{"formula": "Ta3W2Cu", "sg": "P4/mmm", "xc": "HISS", "D(E) averaged from about 0.4 eV below to about 0.4 eV above EF [states/eV per atom]": 0.702}
{"formula": "trigonal B₃P₂Bi", "sg": "P3m1", "case": "in the B₃P₂Sb lattice", "xc": "LDA", "D(E) averaged from about 0.4 eV below to about 0.4 eV above EF [states/eV per atom]": 0.098}
{"formula": "monoclinic ordered W₀.₂₅Mo₀.₇₅", "sg": "C2/m", "xc": "HSE06", "D(E) averaged from about 0.4 eV below to about 0.4 eV above EF [states/eV per atom]": 0.425}
{"formula": "TaNb3Au", "sg": "Cmmm", "xc": "BEEF-vdW", "D(E) averaged from about 0.4 eV below to about 0.4 eV above EF [states/eV per atom]": 1.013, "ΔH_mix relative to Ta₄Au (Fmmm) and Nb₄Au (Fmmm) [meV/atom]": -11.00}
{"formula": "trigonal Mo₃SnS₆Se₂", "sg": "P3m1", "xc": "r2SCAN+D3(BJ)", "D(E) averaged from about 0.4 eV below to about 0.4 eV above EF [states/eV per atom]": 0.060}
{"formula": "monoclinic ordered Hf₀.₅Zr₀.₅Au₂CuZn₂", "sg": "C2/m", "xc": "MS1", "D(E) averaged from about 0.4 eV below to about 0.4 eV above EF [states/eV per atom]": 0.465}
{"formula": "tetragonal ScCu₂O₄", "sg": "I4₁/a", "xc": "HSE06", "D(E) averaged from about 0.4 eV below to about 0.4 eV above EF [states/eV per atom]": 0.139, "electron spin polarization in an energy window around EF [%]": 100, "maximum atom-resolved spin moment [μ_B]": 0.473}
{"formula": "Zr2CO", "sg": "P4mm", "case": "on the lattice of Zr2CN", "xc": "PBEsol", "D(E) averaged from about 0.4 eV below to about 0.4 eV above EF [states/eV per atom]": 0.318}
{"formula": "tetragonal Hf₂N", "sg": "P4₂/mnm", "xc": "PBEsol", "D(E) averaged from about 0.4 eV below to about 0.4 eV above EF [states/eV per atom]": 0.420, "highest Gamma-point phonon wavenumber of the calculated cell [1/cm]": 572.1}
{"formula": "triclinic Pd₂In", "sg": "P1̄", "xc": "vdW-DF-cx", "D(E) averaged from about 0.4 eV below to about 0.4 eV above EF [states/eV per atom]": 0.330}
{"formula": "Ta5MoN6", "sg": "P-62m", "xc": "HSE06", "D(E) averaged from about 0.4 eV below to about 0.4 eV above EF [states/eV per atom]": 0.173}
{"formula": "tetragonal Pd₃Al", "sg": "I4/mcm", "xc": "BEEF-vdW", "D(E) averaged from about 0.4 eV below to about 0.4 eV above EF [states/eV per atom]": 0.560}
{"formula": "monoclinic NiPd₄Bi", "sg": "C2/m", "xc": "r2SCAN", "D(E) averaged from about 0.4 eV below to about 0.4 eV above EF [states/eV per atom]": 0.939, "highest Gamma-point phonon wavenumber of the calculated cell [1/cm]": 201.8}
{"formula": "Gd2YAg2Al", "sg": "I4mm", "xc": "PBEsol", "D(E) averaged from about 0.4 eV below to about 0.4 eV above EF [states/eV per atom]": 1.234, "electron spin polarization in an energy window around EF [%]": -30.98, "G_Hill [GPa]": 27.95, "Hill Young's modulus EH [GPa]": 73.74, "highest Gamma-point phonon wavenumber of the calculated cell [1/cm]": 247.4, "maximum atom-resolved spin moment [μ_B]": 7.095}
{"formula": "IrGe", "sg": "P63/mmc", "xc": "HISS", "D(E) averaged from about 0.4 eV below to about 0.4 eV above EF [states/eV per atom]": 0.275, "highest Gamma-point phonon wavenumber of the calculated cell [1/cm]": 237.5}
{"formula": "orthorhombic CaVNiSb₂", "sg": "F222", "xc": "PBEsol", "D(E) averaged from about 0.4 eV below to about 0.4 eV above EF [states/eV per atom]": 0.673, "electron spin polarization in an energy window around EF [%]": 25.93, "highest Gamma-point phonon wavenumber of the calculated cell [1/cm]": 287.4, "maximum atom-resolved spin moment [μ_B]": 1.331}
{"formula": "tetragonal Ta₂W₂Cu", "sg": "I4/mmm", "xc": "LDA", "D(E) averaged from about 0.4 eV below to about 0.4 eV above EF [states/eV per atom]": 0.668}
{"formula": "cubic Cr₆PdPtN₂", "sg": "Fm3̄m", "xc": "HSE06", "D(E) averaged from about 0.4 eV below to about 0.4 eV above EF [states/eV per atom]": 0.588, "G_Hill [GPa]": 195.8, "Hill Young's modulus EH [GPa]": 478.1, "highest Gamma-point phonon wavenumber of the calculated cell [1/cm]": 727.9, "ν_VRH": 0.221, "polycrystalline longitudinal elastic wave velocity vl [km s⁻¹]": 7.482}
{"formula": "tetragonal TaFeNi₂", "sg": "I4/mmm", "xc": "r2SCAN+rVV10", "D(E) averaged from about 0.4 eV below to about 0.4 eV above EF [states/eV per atom]": 0.598, "electron spin polarization in an energy window around EF [%]": -45.40, "maximum atom-resolved spin moment [μ_B]": 2.420}
{"formula": "tetragonal Co₂NiIn₃", "sg": "P4/mmm", "xc": "LDA", "D(E) averaged from about 0.4 eV below to about 0.4 eV above EF [states/eV per atom]": 0.777, "electron spin polarization in an energy window around EF [%]": -10.78, "maximum atom-resolved spin moment [μ_B]": 0.504}
{"formula": "trigonal ZrTa₂Rh₉", "sg": "P3̄m1", "xc": "PBEsol", "D(E) averaged from about 0.4 eV below to about 0.4 eV above EF [states/eV per atom]": 0.682, "G_Hill [GPa]": 156.0, "Hill Young's modulus EH [GPa]": 393.4, "highest Gamma-point phonon wavenumber of the calculated cell [1/cm]": 255.0, "ΔH_mix relative to TaRh₃ (Pm3̄m) and ZrRh₃ (Pm3̄m) [meV/atom]": -6.132, "ν_VRH": 0.261}
{"formula": "ZrNb2Mo", "sg": "Cmmm", "xc": "PBEsol", "D(E) averaged from about 0.4 eV below to about 0.4 eV above EF [states/eV per atom]": 1.162, "highest Gamma-point phonon wavenumber of the calculated cell [1/cm]": 237.3}
{"formula": "trigonal Sn₄Ge₇Pb", "sg": "P3m1", "xc": "SOGGA", "D(E) averaged from about 0.4 eV below to about 0.4 eV above EF [states/eV per atom]": 0.177}
{"formula": "rhombohedral Ag₅Sn", "sg": "R32", "xc": "r2SCAN+SOC", "D(E) averaged from about 0.4 eV below to about 0.4 eV above EF [states/eV per atom]": 0.267}
{"formula": "BaAgGa3", "sg": "Fmm2", "xc": "HISS", "D(E) averaged from about 0.4 eV below to about 0.4 eV above EF [states/eV per atom]": 0.342}
{"formula": "PtNiIrAl3", "sg": "P4mm", "xc": "HISS+SOC", "D(E) averaged from about 0.4 eV below to about 0.4 eV above EF [states/eV per atom]": 0.206}
{"formula": "triclinic Sc₃In₃Sn₂GeAl₃", "sg": "P1̄", "xc": "PBEsol", "D(E) averaged from about 0.4 eV below to about 0.4 eV above EF [states/eV per atom]": 0.439, "G_Hill [GPa]": 32.57, "Hill Young's modulus EH [GPa]": 85.42, "highest Gamma-point phonon wavenumber of the calculated cell [1/cm]": 249.5, "ΔH_mix relative to ScInSnAl (Pmmm) and ScInGeAl (Pmmm) [meV/atom]": 5.017, "ν_VRH": 0.311}
{"formula": "orthorhombic ScRhCuSi₂", "sg": "F222", "xc": "HSE06", "D(E) averaged from about 0.4 eV below to about 0.4 eV above EF [states/eV per atom]": 0.439}
{"formula": "rhombohedral ZrSc₃Mo₆Cr₂", "sg": "R3m", "xc": "revTPSS", "D(E) averaged from about 0.4 eV below to about 0.4 eV above EF [states/eV per atom]": 1.012}
{"formula": "orthorhombic ordered BaScAs₀.₅P₀.₅", "sg": "Imma", "xc": "rVV10", "D(E) averaged from about 0.4 eV below to about 0.4 eV above EF [states/eV per atom]": 1.060}
{"formula": "FePd2Cu", "sg": "Fmmm", "xc": "vdW-DF-cx", "D(E) averaged from about 0.4 eV below to about 0.4 eV above EF [states/eV per atom]": 0.610, "electron spin polarization in an energy window around EF [%]": -57.44, "maximum atom-resolved spin moment [μ_B]": 3.149}
{"formula": "ScTi2Nb3Mo3Ga3", "sg": "Cmm2", "xc": "r2SCAN+SOC", "D(E) averaged from about 0.4 eV below to about 0.4 eV above EF [states/eV per atom]": 0.525, "ΔH_mix relative to TiNbMoGa (P4mm) and ScNbMoGa (P4mm) [meV/atom]": 6.181}